Computed values

Within BEEF-vdW, Au on the Mg site (Au_Mg) in C2 Mg1 [#136] (12.5% Au doping) is found to have a total spin moment per cell of 0.956 Bohr magnetons and a maximum site-projected spin moment of 0.396 Bohr magnetons.

Within HSE, I5 In4 Rb1 [#87] is found to have an enthalpy of formation of -0.8 eV/atom.